DFT results

Sc2Pd9Te (P4/mmm, no. 123); DFT-r2SCAN; enthalpy of formation: -0.66 eV/atom
Cs3RbTl2Cl10 (Pmm2, no. 25); PET-MAD-S 1.6 (machine-learned potential); enthalpy of formation: -1.64 eV/atom
BaMgZnGa2 (I-4m2, no. 119); DFT-PBEsol; enthalpy of formation: -0.33 eV/atom
V4Cr2Mn3 (P-3m1); SOGGA (remark: doubtful: it includes the strain energy of another functional's geometry); enthalpy of formation: -0.19 eV/atom
V3CrSe8 (R-3m, no. 166); rVV10; enthalpy of formation: -0.57 eV/atom
Sr3Ca3Zn4Ga2 (P3m1, no. 156); DFT-PBEsol; enthalpy of formation: -0.25 eV/atom
Te6AsP7 (Pm, no. 6); rev-vdW-DF2; enthalpy of formation: 0.17 eV/atom
In2TaNbO8 (P2, no. 3); MS2; enthalpy of formation: -2.46 eV/atom
Ni3Si4 (R-3m, no. 166); DFT-HSE06 (remark: doubtful: it includes the strain energy of another functional's geometry); enthalpy of formation: -0.39 eV/atom
In3Ga3SeTe5 (Cm, no. 8), 2D sheet, 1 layer; r²SCAN+D3(BJ); enthalpy of formation: -0.39 eV/atom
Zr2TaS6 (C2/m, no. 12); rVV10; enthalpy of formation: -1.49 eV/atom
Sn4BiTe5 (I4/m, no. 87); DFT-HSE06 (remark: doubtful: it includes the strain energy of another functional's geometry); enthalpy of formation: -0.20 eV/atom
Ti2CrZn (P4/mmm); r²SCAN+rVV10; enthalpy of formation: -0.08 eV/atom
Sr2CaAu2 (P4/mbm, no. 127); MACE-MPA-0 (machine-learned potential); enthalpy of formation: -0.68 eV/atom
ZrV2SnSe8 (C2); r²SCAN+D3(BJ); enthalpy of formation: -0.85 eV/atom
Bi2Ge2O7 (C2/m, no. 12); DFT-r2SCAN; enthalpy of formation: -1.58 eV/atom